Computed values

* CH3C(CH2)CH2* dissociating to CH2CCH2* + CH3* on Al/Cu-terminated η2 CuAl(001) in the b < c < a axis convention: rev-vdW-DF2 C···C distance in the TS, breaking bond 2.25 angstrom, modulus of the imaginary harmonic frequency of the transition structure on a rigid slab 330 cm-1, q_ads(TS), net Bader charge -2.04 e, zero-point energy contribution to the forward activation barrier -0.14 eV
* single Zn adatom at an A step (with a square microfacet) of Ir(111): r2SCAN+rVV10 (remark: this method missed its lab check on metal adatoms) energy change on adsorbing a free atom at the step's foot (negative if bound) -3.264 eV
* dissociation of adsorbed AlH(CH3)2 into adsorbed Al(CH3)2 and H on Al/Sc-terminated Al3Sc(111) with 8.6 preadsorbed Cl atoms per nm², slab area 1.16 × 10⁻¹⁴ cm² per cell: r2SCAN+rVV10//rev-vdW-DF2 (remark: this method puts whole depositions too far uphill; the layer rearranges into a higher form than its reference, and a lower one may exist) reaction energy with each species adsorbed separately -0.32 eV
* cubic yttrium oxide in Ia-3, cubic, complex formed by a F substitutional on O and a Zr substitutional on Y, charge +1, spin 1/2, on the Y site with 6 O at a mean 2.28 Å, about C1 symmetry, nucleus: Zr with 5 O at 2.06 to 2.25 Å, part of the defect and with the most spin: DFT-HSE06 (remark: hardly checked against measurements for such a metal; the orbital term is left out, and may be large; the isotropic part lacks core polarization) ⁹¹Zr dipolar hyperfine term T (A∥ = a_iso + 2T) -8.21 MHz
* an extra Mo atom in amorphous Al2SiO5, charge +1, mean over cells' lowest sites: DFT-r2SCAN (remark: a learned potential made the glass) atoms-in-molecules (AIM) charge on Mo 0.83 e, total spin moment of the cell 3 Bohr magnetons
* hexagonal boron nitride, complex formed by antisite B on the N sublattice and the N vacancy, at the measured lattice, charge 0, spin 1/2, about Cs symmetry, nucleus: B with 2 N at 1.39 to 1.40 Å, 2.71 Å from the atom with the most spin: r2SCAN on HSE06 geometries (remark: in a test radical the isotropic part was over 25% off the all-electron value) isotropic component of the boron-11 hyperfine interaction -11.3 MHz, dipolar hyperfine coupling T of ¹¹B (A∥ = a_iso + 2T) 0.68 MHz
* orthorhombic Hf0.5Zr0.5O2(100) on amorphous SiO2, O atom (bonded to 1 Si at 1.63 Å, 1 Hf at 2.09 Å and 1 Zr at 2.33 Å; 3.2 Å from the defect's centre; at the interface) at an O vacancy with added H (charge 0; spin moment 1 μB; 0.7 Å into the orthorhombic Hf0.5Zr0.5O2 from the interface) in a stack: HSE06 ΔSCF (remark: atoms' shifts narrowly missed their lab check; one small model of the interface; the alloy is an ordered stand-in; the mean of any spin-split line) O 1s core-level shift relative to the same atom in the defect-free structure -0.15 eV
* wurtzite aluminum nitride, complex formed by a Ga substitutional on Al and a Mg substitutional on Al, charge 0, spin 1/2, about Cs symmetry, nucleus: N with 3 Al at 1.84 to 1.88 Å and 1 Mg at 1.99 Å, 3.31 Å from the atom with the most spin, mean of 2 alike: DFT-HSE06 a_iso(¹⁴N) 1.68 MHz, ¹⁴N dipolar HFCC A_dip (A∥ = A_iso + 2A_dip) 2.28 MHz, site spin magnetisation (Voronoi-cell integration) 0.042 electrons, atomic s spin population ρ_s (PAW sphere) 0.001 electrons, p-orbital spin population in the atom's PAW sphere 0.030 electrons